| Compound | Symmetry | System | Method | Decohesion energy for complete rigid separation [J/m^2] |
|---|---|---|---|---|
| gallium(III) nitride | P6$_{3}$mc, #186 | cleavage through a sheet of Y on Ga sites in the (10-10) plane, wurtzite, 1.51 Y atoms/nm² (1 per 4 primitive surface cells), charge-neutral supercell, cleaved across an interlayer spacing of 1.84 Å, both faces terminated by Ga and N | r2SCAN | 4.547 |